Computed values

Zn$_3$STe$_2$ (#186) by Stillinger-Weber (force field) => shear modulus (VRH average) 31.96 GPa, isotropic Young's modulus in the Voigt–Reuss–Hill (VRH) scheme 84.96 GPa, C11 146.2 GPa, C12 73.81 GPa, C13 51.72 GPa, C33 112.0 GPa
InGaB$_2$As$_4$ (#38) by PET-MAD-S 1.6 (machine-learned potential) => shear modulus (VRH average) 53.45 GPa, isotropic Young's modulus in the Voigt–Reuss–Hill (VRH) scheme 132.7 GPa, ν$_H$ 0.241, H$_V$ (empirical estimate) 8.071 GPa, polycrystalline longitudinal elastic wave velocity v$_l$ 5.348 km s⁻¹, transverse wave speed c$_T$ in a polycrystalline solid 3.122 km s⁻¹
ordered In$_{0.75}$Al$_{0.25}$P (#121) by DFT-PBEsol => shear modulus (VRH average) 35.28 GPa, isotropic Young's modulus in the Voigt–Reuss–Hill (VRH) scheme 90.90 GPa, C11 102.5 GPa, C12 56.08 GPa, C13 56.04 GPa
Sr$_2$OTe (#129) by DFT-r2SCAN => shear modulus (VRH average) 18.61 GPa, isotropic Young's modulus in the Voigt–Reuss–Hill (VRH) scheme 49.35 GPa, C11 72.80 GPa, C12 65.67 GPa, C13 15.87 GPa
TiHfW$_2$N$_4$ (#25) by MACE-MPA-0 (machine-learned potential) => shear modulus (VRH average) 137.6 GPa, isotropic Young's modulus in the Voigt–Reuss–Hill (VRH) scheme 361.8 GPa, ν$_H$ 0.314, polycrystalline longitudinal elastic wave velocity v$_l$ 6.242 km s⁻¹, transverse wave speed c$_T$ in a polycrystalline solid 3.249 km s⁻¹, θ$_D$ from elastic constants 496.7 K
MoPt$_8$ (#139) by PET-OMat-S (machine-learned potential) => shear modulus (VRH average) 78.80 GPa, isotropic Young's modulus in the Voigt–Reuss–Hill (VRH) scheme 213.7 GPa, C11 353.4 GPa, C12 170.3 GPa, C13 213.4 GPa, C33 323.0 GPa
Cd6TeS5 (Cm) by PET-OMat-S+D3(BJ) (machine-learned potential) => shear modulus (VRH average) 9.76 GPa, isotropic Young's modulus in the Voigt–Reuss–Hill (VRH) scheme 25.86 GPa, ν$_H$ 0.325
La$_6$InAgZn$_4$ (#139) by MACE-MPA-0 (machine-learned potential) => shear modulus (VRH average) 21.01 GPa, isotropic Young's modulus in the Voigt–Reuss–Hill (VRH) scheme 54.49 GPa, C11 78.21 GPa, C12 19.40 GPa, C13 36.61 GPa, C33 60.81 GPa
TiRuNiZn (#47) by PET-OMat-S (machine-learned potential) => shear modulus (VRH average) 78.41 GPa, isotropic Young's modulus in the Voigt–Reuss–Hill (VRH) scheme 205.6 GPa, ν$_H$ 0.311, polycrystalline longitudinal elastic wave velocity v$_l$ 5.804 km s⁻¹, transverse wave speed c$_T$ in a polycrystalline solid 3.039 km s⁻¹, θ$_D$ from elastic constants 426.6 K
Cd$_7$Se$_6$Te (#160) by Stillinger-Weber (force field) => shear modulus (VRH average) 28.50 GPa, isotropic Young's modulus in the Voigt–Reuss–Hill (VRH) scheme 72.08 GPa, C11 90.20 GPa, C12 31.95 GPa, C13 29.62 GPa, C33 96.64 GPa
Ir2MgAl (P4/mmm) by PET-OMat-S (machine-learned potential) => shear modulus (VRH average) 100.7 GPa, isotropic Young's modulus in the Voigt–Reuss–Hill (VRH) scheme 253.2 GPa, C11 314.3 GPa, C12 117.6 GPa, C13 112.5 GPa, C33 259.0 GPa
Sn$_7$S$_5$SeTe (#160) by DFT-PBEsol => shear modulus (VRH average) 31.94 GPa, isotropic Young's modulus in the Voigt–Reuss–Hill (VRH) scheme 80.94 GPa, C11 99.55 GPa, C12 31.45 GPa, C13 44.92 GPa, C33 79.67 GPa